Calculated properties

When a substitutional Lu impurity at the Hf site in Nb3HfO6 (No. 148) (1 in 4) is calculated with SOGGA (remark: doubtful: the moment doesn't fit the electron count, so bands are partly filled on this k-mesh), the M_tot per cell is 0.710 Bohr magnetons and the largest atomic spin magnetic moment is 0.065 Bohr magnetons.